{"compound": "Ru substituted for Si in the [1-10]-tilt Σ9 (221) symmetric grain boundary of fluorite CoSi2", "system": "1 solute atom per 1.27 nm²", "method": "r2SCAN", "remark": "not checked against measurements; the solute relaxes over 1 Å off that site", "lowest segregation energy, referenced to a substitutional site in bulk CoSi2 (negative values favour segregation) [eV]": -1.21}
{"compound": "Cl replacing Co at the coincident-site interface formed by Si-terminated CoSi2(111) and Ru(0001)", "system": "substitutional solute, most open Co site, 0.86 nm² of interface per solute atom, 7:13 commensurate surface cells, in-plane rotation 5.2°, ruthenium strained 2% and 2%", "method": "r2SCAN", "remark": "not checked against measurements; an idealized interface, with no sites tried inside the Ru", "E_seg relative to a substitutional site in bulk CoSi2 (negative if bound) [eV]": -0.85}
{"compound": "Si substituting for Co at the coincidence interface of Si-terminated CoSi2(111) with Ta-terminated WC-type TaN(0001)", "system": "substituting for Co 1.1 Å from the interface plane, one antisite atom per 0.86 nm², matched at 7:12 surface cells, rotated by 10.9°, TaN strained by -2.2% and -2.2%", "method": "r2SCAN", "remark": "not checked against measurements; an idealized interface, with no sites tried inside the TaN", "E_seg relative to a substitutional site in bulk CoSi2 (negative if bound) [eV]": 0.46}